Simulation summary

Compound, Space group, System, Method, Remark, Result
gas-phase ion-pair formation e⁻ + RhCp(CO)(N2) → RhCp(N2)⁻ + CO⁺ + e⁻, -, -, PBE0-D3(BJ)//ωB97X-D3(BJ), not checked against measurements, thermochemical threshold energy at 0 K 15.09 eV
hydroxylated m-ZrO2(-111) slab with 4.5 bridge-bonded OH per nm² of surface, -, "surface Zr atom (bonded to 6 O, and to O of the adsorbate; 1.8 Å below the adsorbate-free surface's top heavy atom) beside the adsorbed product of the step OH* + MeSO3H → O3SMe* + H2O, coverage 0.75 per nm²", HSE06 ΔSCF on r2SCAN+rVV10 geometries, "its lab check passed, but had no case like this; its calibration, in a metal, may not carry over; the product may have lower forms; less sure for a transition metal in a compound", "core-level Zr 3d5/2 binding energy (from the vacuum level of the adsorbate-free surface, calibrated to one measured line) 186.38 eV"
amorphous SiO2 on amorphous InGaZnO4, -, Zn atom (bonded to 4 O at 1.94 to 2.00 Å; 4.1 Å from the defect's centre; 3.1 Å into the amorphous InGaZnO4 from the interface) at a Ga vacancy with added H (charge -2; 2.9 Å into the amorphous InGaZnO4 from the interface) in a stack, PBEsol ΔSCF on HSE06 geometries, atoms' shifts narrowly missed their lab check; one small model of the interface; includes a wider rearrangement of the stack, core-level Zn 2p binding-energy shift (relative to the same atom without the defect) -0.72 eV; initial-state part of the Zn 2p shift (relative to the same atom without the defect) -0.70 eV; final-state (screening) part of the Zn 2p shift (relative to the same atom without the defect) -0.02 eV
amorphous In-Zn oxide (In:Zn = 2:1), -, "O atom (bonded to 4 In; 2.67 Å from the defect) at an O vacancy (charge 0; the missing O was bonded to 3 In; nearest metals In at 1.7 Å, In at 1.8 Å, In at 2.8 Å, In at 3.3 Å and In at 3.7 Å)", LAK on r2SCAN geometries, "such values missed their lab check; a learned potential made the glass; the sign means little, as η is near 1", quadrupole coupling C_Q of ¹⁷O 1.44 MHz
amorphous Mo48Si12C40, -, "melt-quenched, atoms at rest", LDA + Kubo-Greenwood on PBEsol geometries, the same calculation in r2SCAN missed its lab check on glasses; some light atoms bonded to each other; a learned potential made the glass, residual resistivity 182 μΩ cm
amorphous SiO2 with 4.1×10¹⁴ OH/cm², -, "reaction O-[C2H6ClSi]* + MoCl5 → O-MoCl4* + [C2H6ClSi]Cl at a full inhibitor layer of dichlorodimethylsilane (bound by SiMe2Cl2 + H* → SiC2H6Cl* + HCl; 2.8 per nm²), less one molecule per cell,, 1.45 nm² cell, gas at 10 Pa", transition-state theory on r2SCAN+rVV10, "not checked against measurements; from a constrained structure, not a true saddle; one patch of a glass that a learned potential made; the slab has a lower form; the true top may be higher; with estimated vibrations", log10 of the prefactor of the reaction from the adsorbed state in s⁻¹ (400 °C) 11.6; log10 of the rate constant of the reaction from the adsorbed state in s⁻¹ (400 °C) 2.8
Al-doped rutile TiO2 with 2 Al replacing Ti and 1 O vacancy per 8 formula units, -, "lowest arrangement found, (101) film strained 50% of the way to the lattice of MoO2, space group P1, the ideal rutile cell's axes, single domain at 0 K and fixed strain", r2SCAN+rVV10 with PBEsol's Born charges and ε∞, "this method missed its lab check; the cell is polar, so this may be a frozen ferroelectric's response; undoped rutile TiO2 comes out much too soft", lowest principal static permittivity 22.7; middle principal static permittivity 32.0; highest principal static permittivity 80.7
m-HfO2, -, "C interstitial (C(i)), net spin 0 μB at charge +2 and 1 μB at charge +1", DD-r2SCAN, such values missed their lab check, emission width at 0 K (electron capture at charge +2) 0.54 eV
Si(100)-(2×1) passivated with one F per dimer atom (two per dimer), -, "etch step F(g) → F (on its neighbour Si), with the surface's Si-Si parted (the first reaction of F• near the Si-Si back bond of (*Si)2SiF2; once the site has reacted with 1 F2), 1.18 nm² cell", HSE06-D3(BJ)//r2SCAN+rVV10, not checked against measurements, reaction energy (from the separated reactants to the product) -2.91 eV
amorphous indium-zinc oxide (1:1 In:Zn), -, "Zn atom (neighbours O at 2.04, 2.06, 2.17 and 2.21 Å; H at 1.65 Å; nearest metal Zn at 2.96 Å; 1.65 Å from the defect) at interstitial H (charge -1; as H on metal; nearest metals Zn at 1.7 Å, Zn at 1.8 Å, In at 2.8 Å, Zn at 2.9 Å and Zn at 3.1 Å)", r2SCAN ΔSCF, "not checked against measurements; a learned potential made the glass; usually not the lowest form at this charge; without the cell's charged background, about 0.2 eV higher per unit of positive charge", core-level Zn 2p binding-energy shift (relative to its element's mean in the defect-free film) -0.07 eV
the transition state of the gas-phase reaction MoCl5 + Si(CH3)(OSiH3)3 → Mo(CH3)Cl4 + SiCl(OSiH3)3, -, doublet path; second reactant: a molecular model of a methyl; surface modeled: a low-k organosilicate, ωB97X-D3(BJ), -, magnitude of the imaginary frequency 107 cm-1; total Hirshfeld charge on the first reactant's atoms -0.16 e; net spin population on the first reactant's atoms 1.01
"Si(nPr)Cl3 adsorbed on 4H-SiC(0001), with one OH on each top Si atom", -, "coverage 1.02 per nm², intact", RPBE-D3//r2SCAN+rVV10, not checked against measurements; an idealized termination, adsorption energy (negative if bound) -0.51 eV
bare Cu(111) slab, -, "C atom (bonded to 2 N, and to Cu of the surface) of intact adsorbed 1,3-dimethylimidazol-2-ylidene, coverage 1.14 per nm²", PBEsol ΔSCF on r2SCAN+rVV10 geometries, "its lab check passed, but had no case like this", "core-level C 1s binding energy (from the Fermi level, calibrated to one measured line) 285.83 eV"
amorphous indium gallium zinc oxide with an atomic ratio of In:Ga:Zn = 4:2:3, -, "In atom (bonded to 5 O and 1 H; to 6 O without the defect; 2.02 Å from the defect) at an O vacancy holding one H (charge -1; as H on metal; the missing O was bonded to 2 In and 2 Zn; nearest metals In at 2.1 Å, Zn at 2.2 Å, Zn at 2.3 Å, In at 2.4 Å and In at 2.8 Å)", LAK on r2SCAN geometries, "such values missed their lab check, which had only other elements; a learned potential made the glass; it may ionize in a larger cell; metals trap two of the electrons, and in HSE06 such forms are almost never as stable as charge +1", quadrupole coupling C_Q of ¹¹⁵In 170 MHz
the gas-phase reaction Rh(tfac)3 + H2 → RhH(tfac)2 + Htfac, -, tfac: trifluoroacetylacetonato, PBE0-D3(BJ), -, magnitude of the transition state's imaginary frequency 335 cm-1; H-H distance in the transition state (breaking bond) 0.759 Å; Rh-O distance in the transition state (breaking bond) 2.762 Å; O-H distance in the transition state (forming bond) 1.937 Å; Rh-H distance in the transition state (forming bond) 2.247 Å
"hydrogenated amorphous carbon (a-C:H, 36 at.% H, C96H54 cell)", -, "reaction C=C + HF → C(F)-CH of one molecule with one C=C bond, at one 1.35 Å bond picked for a low transition state, with the attacked C bonded to 3 C, and the double bond's other C to 3 C at angles of 109° and 115° to the bond, with the molecule beside it, before it reacts", r2SCAN+rVV10, the glass is a bond-switching model, distance from the attacked C to the double bond's other C 1.36 Å; distance from the attacked C to the molecule's F 2.88 Å; distance from the molecule's F to the transferred H 0.97 Å; distance from the double bond's other C to the transferred H 1.92 Å
elementary step Ru(acac)(CO)* → Ru(CO)* + acac* over Ru(10-11), -, acac: acetylacetonate, harmonic transition-state theory on rev-vdW-DF2, "this method missed its lab check on barriers; the barrier may be too low, as DFT didn't follow the whole path", "log10 of the forward rate constant in s⁻¹ (200 °C) 3.9; log10 of the forward rate constant in s⁻¹ (300 °C) 5.6; log10 of the forward rate constant in s⁻¹ (400 °C) 6.7; log10 of the backward rate constant in s⁻¹ (300 °C, per site at unit coverages) 4.6"
the aqueous cleavage of the Ge-Si bond of Ge(SiH3)(OH)2-SiH3 (a cluster model of SiGe) by F⁻, -, "3 further explicit waters, etchant at 1 mol/L, associative path", DLPNO-CCSD(T)/CBS//B3LYP-D4 plus ωB97M-V/SMD solvation, this method missed its lab check, "Gibbs energy of the reactant complex relative to the separated reactants (25 °C) 28.6 kJ/mol; Gibbs energy of the first transition state relative to the separated reactants (Ge-F forms, 25 °C) 53.7 kJ/mol; Gibbs energy of the first intermediate relative to the separated reactants (adduct, 25 °C) 48.5 kJ/mol; Gibbs energy of the second transition state relative to the separated reactants (Ge-Si breaks, 25 °C) 134.3 kJ/mol; Gibbs energy of the second intermediate relative to the separated reactants (with the bond broken and a new group on the center, 25 °C) 125.6 kJ/mol; Gibbs energy of the third transition state relative to the separated reactants (H transfer, 25 °C) 132.2 kJ/mol"
gaseous BBr2, -, -, PBE0-D3(BJ), -, dipole moment 0.41 D; HOMO energy -6.30 eV; computed HOMO-LUMO gap 4.06 eV; zero-point energy 9.6 kJ/mol; standard entropy at 298 K 293 J/(mol K); harmonic wavenumber of the strongest infrared band 865 cm-1
the gas-phase reaction WF6 + Si(OH)2(OSiH3)2 → W(OSi(OH)(OSiH3)2)F5 + HF, -, second reactant: a molecular model of a geminal silanol; surface modeled: silica, ωB97X-D3(BJ), -, W-O distance (new bond in the first product) 1.82 Å; W-O Mayer bond order (new bond in the first product) 1.27; Hirshfeld charge on the W in the first product 0.97 e; H-F distance (new bond in the second product) 0.93 Å; H-F Mayer bond order (new bond in the second product) 0.97
Ag, Fm-3m, "freestanding 3.05 nm (110) film, 21 atomic layers", RPBE on rescaled r2SCAN geometries, this method missed its lab check on elements' work functions, work function 3.95 eV
ionization of [TaF3(OH)2(H2O)] in water to its conjugate base [TaOF3(OH)(H2O)]⁻ and H⁺, -, -, r2SCAN-D4/SMD//B3LYP-D4 with no outer waters and a literature proton hydration energy, the same calculation in ωB97M-V/SMD missed its lab check; the method's mean absolute error on like measurements is 4.0 log units, pKa at 25 °C -0.3
amorphous InGaZnO4 with 6.9×10¹⁴ OH/cm², -, "reaction [C6H6N]* + HfCl4 → Cl* + [C6H6N]HfCl3 at a full inhibitor layer of aniline (bound by aniline + OH* → C6H6N* + H2O; 4.3 per nm²), 1.16 nm² cell", rev-vdW-DF2//r2SCAN+rVV10, not checked against measurements; one patch of a glass that a learned potential made; the slab has a lower form, transition-state energy (relative to the separated reactants) 0.74 eV; activation barrier (from the adsorbed state) 1.18 eV; reaction energy (from the separated reactants to the adsorbed products) 0.56 eV; reaction energy (from the separated reactants to the separated products) 0.30 eV
"transition state in the aqueous cleavage of the Si-N bond of SiH-NH at a corner of the cage Si4(NH)6, whose other corners bear H (a cluster model of silicon nitride) by H3PO4", -, "3 further explicit waters, etchant at 1 mol/L, direct path with no adduct; at this point: Si-O forms, Si-N breaks and 3 H transfers", B3LYP-D4/C-PCM, -, Si-N distance (bond to the leaving group) 2.110 Å; magnitude of the imaginary frequency 583 cm-1; Si-O distance (forming bond) 1.895 Å; angle between the forming bond and the bond to the leaving group 168 degrees